DFT results

crystal	system	theory	remark	result
OH-terminated wz-CoO(0001), 5.7 bridge-bonded OH per nm², a model for cobalt's native oxide	reaction O-[C3H9Si]* + HfCl4 → O-HfCl3* + [C3H9Si]Cl at a full inhibitor layer of (dimethylamino)trimethylsilane (bound by SiMe3(NMe2) + H* → SiC3H9* + C2H7N; 2.8 per nm²), in-plane cell area 1.40 nm²	optB88-vdW//r2SCAN+rVV10	not checked against measurements; this method nearly closes the oxide's gap	apparent barrier (transition state vs. separated reactants) 0.90 eV; surface reaction barrier starting from the adsorbed state 1.34 eV
clean (0001) surface of ruthenium	reaction [C8H18O3P]H* + HfCp(NMe2)3 → [C8H18O3P]Hf(C5H5)(NMe2)2* + HNMe2 (HfCp(NMe2)3 = (cyclopentadienyl)tris(dimethylamido)hafnium) at a full inhibitor layer of octylphosphonic acid (bound by OctPO3H2 → PC8H18O3* + ½ H2; 5.7 per nm²), at a gas pressure of 10 Pa, in a 1.57 nm² simulation cell	transition-state theory on r2SCAN+rVV10	not checked against measurements; a lower path may exist; a structure isn't fully relaxed; an inhibitor lifts off the surface, over an unknown barrier; from a constrained structure, not a true saddle; with estimated vibrations	log10 of the forward prefactor in s⁻¹ at 250 °C, with the adsorbed state as the initial state 8.4; log k (base 10, k in s⁻¹) for the surface reaction from the adsorbed state at 250 °C -93.7
bare TiN(100) surface	Mo(CO)6 adsorbed on a full inhibitor layer of N,N-dimethylaniline (bound by PhNMe2 → C8H10N* + ½ H2; 2.2 per nm²), at a gas pressure of 10 Pa, in a 1.78 nm² simulation cell	transition-state theory on optB88-vdW//r2SCAN+rVV10	not checked against measurements; with estimated vibrations	log10(θ) at adsorption-desorption equilibrium for the intact molecule, 250 °C, reactions ignored -7.6
amorphous WO3 with 4.1 OH/nm² (model of the native oxide on W)	reaction O-H* + MoCl5 → O-MoCl4* + HCl at a full inhibitor layer of acetic acid (bound by AcOH + OH* → C2H3O2* + H2O; 3.4 per nm²), at a gas pressure of 10 Pa, in a 1.46 nm² simulation cell	transition-state theory on HSE06-D3(BJ)//r2SCAN+rVV10	not checked against measurements; a product has no bond to the surface, and might desorb; a surface atom is drawn up, over an unknown barrier; its electronic state is in doubt; may be too low, as electrons probably enter the slab's coarsely sampled conduction band; one patch of a glass that a learned potential made; with estimated vibrations	Arrhenius activation energy for product desorption into the gas phase at 400 °C 0.26 eV; log10 of the rate coefficient for desorption of the gaseous product in s⁻¹ at 400 °C 12.7
amorphous Si3N4 with 4.3 NH2 and 4.3 NH per nm², carrying the product of N-H* + Ru(acac)3 → N-Ru(acac)2* + Hacac	H2 adsorbed, in-plane cell area 2.33 nm²	transition-state theory on r2SCAN+rVV10	not checked against measurements; one patch of a glass that a learned potential made; the slab has a lower form	Arrhenius parameter Ea of molecular desorption at 250 °C 0.00 eV; log10 of the desorption prefactor of the molecularly adsorbed species in s⁻¹ at 250 °C 12.8; log10 of the rate coefficient for molecular desorption in s⁻¹ at 150 °C 12.7; log10 of the rate coefficient for molecular desorption in s⁻¹ at 250 °C 12.8; log10 of the rate coefficient for molecular desorption in s⁻¹ at 350 °C 12.8; log10 of the rate coefficient for molecular desorption in s⁻¹ at 450 °C 12.7
amorphous HfO2 with 6.7 OH/nm²	full inhibitor layer of butylsilane (bound by SiH3(nBu) + H* → SiC4H11* + H2), surface cell area 1.19 nm², 4.2 molecules nm⁻²	HSE06-D3(BJ)//r2SCAN+rVV10	r2SCAN+rVV10 missed its lab check on layers' densities and losses; one patch of a glass that a learned potential made; this layer may not form	average reaction energy per molecule -1.35 eV
clean (111) surface of copper	HfCl4 adsorbed on a full inhibitor layer of 1,2-ethanedithiol (bound by ethanedithiol → C2H5S2* + ½ H2; 6.1 per nm²), less one molecule per cell,, at a gas pressure of 10 Pa, in a 1.48 nm² simulation cell	transition-state theory on rev-vdW-DF2//r2SCAN+rVV10	not checked against measurements; the reference layer relaxed to a lower form; with estimated vibrations	log10(θ) at adsorption-desorption equilibrium for the intact molecule, 250 °C, reactions ignored -2.7
bare W(110)	reaction C6H18NSi2* → CH2* + C5H16NSi2* at a full inhibitor layer of hexamethyldisilazane (bound by SiMe3(NHSiMe3) → Si2C6H18N* + ½ H2; 2.0 per nm²), 1.48 nm² cell	transition-state theory on optB88-vdW//r2SCAN+rVV10	r2SCAN+rVV10 missed its lab check on layers' densities and losses; some of the layer's molecules broke further as it was packed; with estimated vibrations	Ea(forward, 250 °C) in the Arrhenius rate law 0.24 eV; log10 of the forward rate constant in s⁻¹ at 250 °C 10.4; log₁₀ of the forward reaction rate per surface site (s⁻¹) at 250 °C, back reaction ignored 10.4
methylated amorphous SiO2 (a model of SiOCH), with 2.8 Si-CH3 and 1.4 OH per nm², carrying the product of O-H* + Mo(PhEt)2 → O-Mo(PhEt)(PhEt·H)*	H2 adsorbed, at a gas pressure of 10 Pa, in a 1.45 nm² simulation cell	transition-state theory on optB88-vdW//r2SCAN+rVV10	not checked against measurements; one patch of a glass that a learned potential made; the precursor's own reaction is doubtful; the slab may have a lower form	log10(θ) at adsorption-desorption equilibrium for the intact molecule, 250 °C, reactions ignored -7.6
hydrogen-terminated 4H-SiC(0001) surface with one H bonded to each topmost Si	reaction Ru(tmm)(CO)3 → Ru(tmm)(CO)2* + CO (Ru(tmm)(CO)3 = tricarbonyl(trimethylenemethane)ruthenium), in-plane cell area 0.98 nm²	r2SCAN+rVV10	this method missed its lab check on barriers; on the hexagonally stacked one of this polytype's two terraces	surface reaction barrier starting from the adsorbed state 1.95 eV; apparent barrier (transition state vs. separated reactants) 1.61 eV